{"compound": "Ti₃WMo₂B₄", "space_group": "Amm2, no. 38", "system": "neutral vacancy on the boron sublattice (site 1 of 3), 30 atoms per supercell, pure elements as reference", "method": "r²SCAN+SOC", "formation energy [eV]": 2.9}
{"compound": "Ba₂ZrPdO₆", "space_group": "Fm3̄m, no. 225", "system": "neutral vacancy on the zirconium sublattice, 40 atoms per supercell, pure elements as reference", "method": "revTPSS", "remark": "doubtful: it includes the strain energy of another functional's geometry", "formation energy [eV]": 13.9}
{"compound": "TiIr₂In", "space_group": "P4/mmm, no. 123", "system": "neutral titanium on the iridium site, 32 atoms per supercell, pure elements as reference", "method": "DFT (PBEsol)", "formation energy [eV]": 0.8}
{"compound": "Ga₃AlAs₂Sb₂", "space_group": "C2, no. 5", "system": "neutral vacancy on the gallium sublattice (site 2 of 2), 32 atoms per supercell, pure elements as reference", "method": "mBEEF", "remark": "doubtful: it includes the strain energy of another functional's geometry", "formation energy [eV]": 3.1}
{"compound": "Pb8S5Se3", "space_group": "Pmm2", "system": "neutral Se interstitial, 32-atom cell, from the pure elements", "method": "PET-OMat-S (machine-learned potential)", "formation energy [eV]": 1.4}
{"compound": "ZrTa₂C₃", "space_group": "C2/c, no. 15", "system": "neutral vacancy on the tantalum sublattice (site 1 of 2), 36 atoms per supercell, pure elements as reference", "method": "r2SCAN meta-GGA", "formation energy [eV]": 5.1}
{"compound": "ZrSnTe₄", "space_group": "Imma, no. 74", "system": "neutral tin on the tellurium site (next to 1 Sn and 2 Zr), 24 atoms per supercell, pure elements as reference", "method": "DFT-LDA", "remark": "doubtful: it includes the strain energy of another functional's geometry", "formation energy [eV]": 0.3}
{"compound": "V3Au2", "space_group": "I4/mmm", "system": "neutral V-on-Au antisite, 25-atom cell, Au-rich", "method": "PET-OMat-S (machine-learned potential)", "formation energy [eV]": 0.7}
{"compound": "InGaP2", "space_group": "R3m", "system": "neutral In-on-Ga antisite (site 2 of 4), 48-atom cell, from the pure elements", "method": "HSE06 hybrid DFT", "remark": "doubtful: it includes the strain energy of another functional's geometry", "formation energy [eV]": 0.2}
{"compound": "Ba₂Ca₂As₂O", "space_group": "I4/mmm, no. 139", "system": "neutral vacancy on the arsenic sublattice, 35 atoms per supercell, pure elements as reference", "method": "HSE06 hybrid DFT", "remark": "doubtful: it includes the strain energy of another functional's geometry", "formation energy [eV]": 4.2}
{"compound": "Hf₆PtIn₂", "space_group": "P6̄2m, no. 189", "system": "neutral vacancy on the hafnium sublattice (13-fold site), 27 atoms per supercell, pure elements as reference", "method": "MS0", "remark": "doubtful: it includes the strain energy of another functional's geometry", "formation energy [eV]": 2.3}
{"compound": "Sr₂TeBr₂", "space_group": "R3̄m, no. 166", "system": "neutral hydrogen interstitial defect, 35 atoms per supercell, pure elements as reference", "method": "MACE-MPA-0+D3(BJ) (machine-learned potential)", "formation energy [eV]": 0.5}
{"compound": "Sr₂AgCu₃As₄", "space_group": "P4̄m2, no. 115", "system": "neutral silver on the copper site (4-fold site), 30 atoms per supercell, pure elements as reference", "method": "PET-OMat-S (machine-learned potential)", "formation energy [eV]": -0.1}
{"compound": "ZrMn₆GaSn₅", "space_group": "P6̄m2, no. 187", "system": "neutral tin self-interstitial, 39 atoms per supercell, pure elements as reference", "method": "MACE-MPA-0 (machine-learned potential)", "formation energy [eV]": 3.9}
{"compound": "Cs2LiMnH6", "space_group": "P-3", "system": "neutral H interstitial, 30-atom cell, from the pure elements", "method": "r2SCAN meta-GGA", "formation energy [eV]": 0.4}
{"compound": "MgSnS₂", "space_group": "Pmmm, no. 47", "system": "neutral sulfur self-interstitial, 24 atoms per supercell, pure elements as reference", "method": "MACE-MPA-0 (machine-learned potential)", "formation energy [eV]": 1.4}
{"compound": "WCr₇", "space_group": "R3̄m, no. 166", "system": "neutral hydrogen interstitial defect, 32-site supercell, μ_Cr at the Cr-rich limit", "method": "DFT (PBEsol)", "remark": "doubtful: the cells may be in different spin or electronic states, so their differences needn't come from the stated change", "formation energy [eV]": 0.3}
{"compound": "TaRu3", "space_group": "P63/mmc", "system": "neutral Ta vacancy, 24-atom cell, Ru-rich", "method": "optB88-vdW", "remark": "doubtful: it includes the strain energy of another functional's geometry", "formation energy [eV]": 2.5}
{"compound": "InGaAl₄Sb₆", "space_group": "Pm, no. 6", "system": "neutral gallium on the antimony site (site 4 of 6), 48 atoms per supercell, pure elements as reference", "method": "HSE06 hybrid DFT", "remark": "doubtful: it includes the strain energy of another functional's geometry", "formation energy [eV]": 2.4}
{"compound": "Ta₂Nb₆AsP₇", "space_group": "Pm, no. 6", "system": "neutral vacancy on the phosphorus sublattice (site 2 of 7), 32 atoms per supercell, pure elements as reference", "method": "HSE06 hybrid DFT", "remark": "doubtful: it includes the strain energy of another functional's geometry", "formation energy [eV]": 4.6}
{"compound": "Ga₈TeSe₆S", "space_group": "P3m1, no. 156", "system": "neutral vacancy on the gallium sublattice (site 3 of 8), 48 atoms per supercell, pure elements as reference", "method": "MACE-MPA-0+D3(BJ) (machine-learned potential)", "formation energy [eV]": 1.4}
{"compound": "MnAuCuAl", "space_group": "F4̄3m, no. 216", "system": "neutral vacancy on the aluminum sublattice, 32 atoms per supercell, pure elements as reference", "method": "DFT (PBEsol)", "formation energy [eV]": 2.2}
{"compound": "TiIrP", "space_group": "Pnma", "system": "neutral O interstitial, 24-atom cell, from the pure elements", "method": "N12", "remark": "doubtful: it includes the strain energy of another functional's geometry", "formation energy [eV]": -0.6}
{"compound": "LiFeTi₂O₆", "space_group": "R3, no. 146", "system": "neutral vacancy on the oxygen sublattice (site 2 of 2), 40 atoms per supercell, pure elements as reference", "method": "HSE06 hybrid DFT", "remark": "not the ground state; doubtful: it includes the strain energy of another functional's geometry", "formation energy [eV]": 3.9}
{"compound": "Ga3Al4P6As", "space_group": "R3m", "system": "neutral Ga-on-Al antisite (site 3 of 4), 56-atom cell, from the pure elements", "method": "r2SCAN meta-GGA", "formation energy [eV]": 0.5}
{"compound": "HfPt₃S₂Se₆", "space_group": "Cm, no. 8", "system": "neutral hafnium self-interstitial, 24 atoms per supercell, pure elements as reference", "method": "rev-vdW-DF2", "remark": "doubtful: it includes the strain energy of another functional's geometry", "formation energy [eV]": -1.7}
{"compound": "Cs₄Au₂AsSb", "space_group": "Amm2, no. 38", "system": "neutral arsenic on the antimony site, 32 atoms per supercell, pure elements as reference", "method": "r²SCAN+SOC", "remark": "doubtful: it includes the strain energy of another functional's geometry", "formation energy [eV]": 0.1}
{"compound": "Ti3Pt2NiSi3", "space_group": "Imm2", "system": "neutral Pt vacancy, 36-atom cell, from the pure elements", "method": "HSE06 hybrid DFT", "remark": "doubtful: it includes the strain energy of another functional's geometry", "formation energy [eV]": 3.9}
{"compound": "NbV₄In", "space_group": "F4̄3m, no. 216", "system": "neutral vanadium on the niobium site, 24 atoms per supercell, pure elements as reference", "method": "PET-MAD-S 1.6 (machine-learned potential)", "formation energy [eV]": 0.3}
{"compound": "Sc₄AuSeS₂", "space_group": "P2/m, no. 10", "system": "neutral vacancy on the gold sublattice, 32 atoms per supercell, pure elements as reference", "method": "r2SCAN meta-GGA", "formation energy [eV]": 1.6}
{"compound": "ScPt₉Sn₂", "space_group": "P4/mmm, no. 123", "system": "neutral vacancy on the platinum sublattice (site 4 of 4), 24 atoms per supercell, pure elements as reference", "method": "r2SCAN meta-GGA", "formation energy [eV]": 1.3}
{"compound": "ScHf2NiCu2Al3", "space_group": "Amm2", "system": "neutral Al-on-Ni antisite, 36-atom cell, from the pure elements", "method": "MACE-MPA-0 (machine-learned potential)", "formation energy [eV]": 1.5}